| crystal | space group | method | ΔH<sub>f</sub> [eV/atom] |
|---|---|---|---|
| Ta<sub>2</sub>Ni<sub>3</sub>PdAu<sub>2</sub> | I2<sub>1</sub>2<sub>1</sub>2<sub>1</sub> | PBEsol | -0.25 |
| TaIrCuIn | F-43m | PET-OMat-S (machine-learned potential) | -0.18 |